[optB86b-vdW] tetragonal CuAl2Co in P4/mmm, #123: average DOS within approximately ±0.4 eV of the Fermi level = 0.416 states/eV per atom, spin polarization near the Fermi level = -3.56 %, largest local magnetic moment (spin contribution) = 0.454 μ_B
[TM] orthorhombic Ir2RuVO8 in Immm, #71: average DOS within approximately ±0.4 eV of the Fermi level = 0.522 states/eV per atom, spin polarization near the Fermi level = 13.87 %, largest local magnetic moment (spin contribution) = 0.888 μ_B
[HSE06] monoclinic BiSnHf2Sb2 in Cm, #8: average DOS within approximately ±0.4 eV of the Fermi level = 0.299 states/eV per atom, E_mix (ref. Hf2SnSb3 and Hf2SnBi3, both P-4m2) = 14.88 meV per atom
[MS1] monoclinic GaIn3Y4Se2 in Pm, #6: average DOS within approximately ±0.4 eV of the Fermi level = 0.233 states/eV per atom
[GAM] hexagonal Ir3Nb in P63/mmc, #194: average DOS within approximately ±0.4 eV of the Fermi level = 0.447 states/eV per atom
[r2SCAN] orthorhombic Co4Ir3Ni in C222, #21: average DOS within approximately ±0.4 eV of the Fermi level = 0.975 states/eV per atom, spin polarization near the Fermi level = -29.25 %, frequency of the highest optical mode at Γ in the computed cell = 242.5 1/cm, largest local magnetic moment (spin contribution) = 2.069 μ_B, E_mix (ref. IrCo and NiCo, both I41/amd) = -6.583 meV per atom
[PBEsol+D3] triclinic NTe2O in P-1, #2: average DOS within approximately ±0.4 eV of the Fermi level = 0.234 states/eV per atom
[LDA] orthorhombic Al2Lu3Y3O2 in Fmmm, #69: average DOS within approximately ±0.4 eV of the Fermi level = 0.578 states/eV per atom
[r2SCAN] hexagonal CoTi2S3 in P6322, #182 (remark: not the ground state): average DOS within approximately ±0.4 eV of the Fermi level = 0.506 states/eV per atom, spin polarization near the Fermi level = 49.87 %, frequency of the highest optical mode at Γ in the computed cell = 345.8 1/cm, largest local magnetic moment (spin contribution) = 1.970 μ_B
[r2SCAN] Pd6HfSn in Fm-3m: average DOS within approximately ±0.4 eV of the Fermi level = 0.184 states/eV per atom, Hill-averaged shear modulus GH = 78.09 GPa, Young's modulus E in the Hill approximation = 205.3 GPa, frequency of the highest optical mode at Γ in the computed cell = 219.6 1/cm, E_mix (ref. Pd3Sn and Pd3Hf, both Pm-3m) = 17.30 meV per atom, νH = 0.315
[HSE06] cubic ReO3 in Pm-3m: average DOS within approximately ±0.4 eV of the Fermi level = 0.176 states/eV per atom
[optB88-vdW] Rh2Ni4AlGe5 in I4/mmm: average DOS within approximately ±0.4 eV of the Fermi level = 0.564 states/eV per atom